Compound  Space group  Theory  Result
lithium cobalt sulfide (LiCoS2)  P-3m1  r2SCAN  field gradient Vzz (Li) -0.025 ×10²¹ V/m²; field gradient's asymmetry (Li) 0.00; quadrupole coupling size (Li) 0.024 MHz; highest NQR line (Li) 0.012 MHz; field gradient Vzz (Co) 2.05 ×10²¹ V/m²; field gradient's asymmetry (Co) 0.00
La2Rh3AgAs4  P-4m2  r2SCAN  electrons per atom (filled shells, Ag 4d) 9.7; band centre from the Fermi level (filled shells, Ag 4d) -5.42 eV; electrons per atom (filled shells, As 4s) 1.6; band centre from the Fermi level (filled shells, As 4s) -11.72 eV; electrons per atom (filled shells, As 4p) 3.5; band centre from the Fermi level (filled shells, As 4p) -3.95 eV
Sr-In-Ga compound Sr3In2Ga2  C2/m  r2SCAN  shear modulus 24.8 GPa; Young's modulus 60.6 GPa; Poisson ratio 0.22; density 4.82 g/cm³; hydrostatic bulk modulus 35.8 GPa; universal anisotropy index 0.67
Ca-Ga-Al compound CaGa4Al  P6/mmm  r2SCAN  wavelength (dip in reflectance) 720 nm; reflectance (dip in reflectance) 71 %
rubidium thorium molybdenum oxide (Rb4ThMo4O16)  C2/c  r2SCAN  hole mass (along b) 13 m_e; hole mass (at 2° from c) 15 m_e
LaGa3(BO3)4  R32  r2SCAN  mean Bader basin volume (La) 17.4 Å³; mean Bader basin volume (Ga) 6.9 Å³; mean Bader basin volume (B) 1.5 Å³; mean Bader basin volume (O) 12.8 Å³
rubidium magnesium cadmium chloride (Rb3MgCd2Cl9)  P-3m1  r2SCAN+rVV10  distance to the next valence band 0.00 eV
hafnium cobalt silicide (Hf3Co2Si3)  Cmcm  r2SCAN  plasma frequency 2.82 eV; rms Fermi velocity 3.06 ×10⁵ m/s; resistivity times mean free path 20.5 ×10⁻¹⁶ Ω m²; lowest plasma frequency 2.15 eV; highest plasma frequency 3.19 eV; resistivity times mean free path along best axis 16.1 ×10⁻¹⁶ Ω m²
scandium cobalt germanide (ScCo3Ge2)  P6/mmm  r2SCAN  permittivity at 633 nm (ε1) -3.1; permittivity at 633 nm (ε2) 20
Ti-Ta-Co compound Ti5TaCo6  Cmmm  r2SCAN  formation energy -0.36 eV per atom
nickel copper antimonide (NiCuSb2)  P-3m1  r2SCAN  bulk modulus 102 GPa
Sc2Cd2C  R-3m  r2SCAN  interband ε2 (3 eV) 8.3; interband ε2 (5 eV) 5.4